Computed values

crystal, symmetry, functional, bulk elastic modulus [GPa]
LaGeS3, "P21/c, no. 14", r²SCAN+rVV10, 51
A15 Nb3Au, -, DFT-r2SCAN, 192